According to DFT (PBEsol), a (010) film of LuNi (around 8 angstroms thick, outermost lutetium swapped out for scandium) has a work function of 3.80 eV.
At the hybrid DFT (HSE06) level, YCuAs$_{2}$ (100) in I4/mmm (5.8 Å slab) shows a calculated band-gap energy of 0.00 eV.